Calculated properties

* PtNi5 [P4/mmm]: MACE-MPA-0 (machine-learned potential) (remark: without LO-TO splitting) ω_max(Γ) 254 cm⁻¹
* LaHfAs [P4/nmm]: DFT (PBEsol) (remark: without LO-TO splitting) ω_max(Γ) 189 cm⁻¹
* LaSn₂Sb [P4/mmm]: MACE-MPA-0 (machine-learned potential) (remark: without LO-TO splitting) ω_max(Γ) 116 cm⁻¹
* Ga₃AlPAs₃ [Pmm2], uniaxial strain ∥ [010]: +1.5%: DFT (r2SCAN) (remark: without LO-TO splitting) ω_max(Γ) 416 cm⁻¹
* Co₂CuAl [I4/mmm]: hybrid DFT (HSE06) (remark: doubtful: the cell isn't fully relaxed; without LO-TO splitting) ω_max(Γ) 567 cm⁻¹
* In7As2Sb5 [R3m], +1.5% uniaxial strain along [11-20], other dimensions held: PET-MAD-S 1.6 (machine-learned potential) (remark: without LO-TO splitting) ω_max(Γ) 210 cm⁻¹
* LiHgBr3 [C2/m], -0.5% biaxial strain in the (001) plane: rVV10 (remark: without LO-TO splitting) ω_max(Γ) 272 cm⁻¹
* BaMgIn3 [I-4m2], -1% biaxial strain in the (001) plane: DFT (r2SCAN) (remark: without LO-TO splitting) ω_max(Γ) 197 cm⁻¹
* InAl₃Sb₂As₂ [Cm]: DFT (PBEsol) (remark: without LO-TO splitting) ω_max(Γ) 349 cm⁻¹
* TaNbPt2S6Se2 [Cm], -4.5% biaxial strain in the (001) plane, other dimensions held: rVV10 (remark: without LO-TO splitting) ω_max(Γ) 395 cm⁻¹
* V₄CrFe [P4/mmm], -1% biaxial strain parallel to (001): DFT (r2SCAN) (remark: without LO-TO splitting) ω_max(Γ) 354 cm⁻¹
* Nb₆Cu₃Ag [Amm2], -2.25% biaxial strain parallel to (010): PET-OMat-S (machine-learned potential) (remark: without LO-TO splitting) ω_max(Γ) 252 cm⁻¹
* MgO₂ [Cmcm]: DFT (PBEsol) (remark: without LO-TO splitting) ω_max(Γ) 897 cm⁻¹
* Fr₂BaSrF₆ [Fm-3m], -1% biaxial strain parallel to (111): hybrid DFT (HSE06) (remark: without LO-TO splitting) ω_max(Γ) 422 cm⁻¹
* Cs₂SrMgBi₂ [P-4m2]: DFT (PBEsol) (remark: without LO-TO splitting) ω_max(Γ) 176 cm⁻¹
* Cs2TeSOF4 [Cm]: DFT (r2SCAN) (remark: without LO-TO splitting) ω_max(Γ) 811 cm⁻¹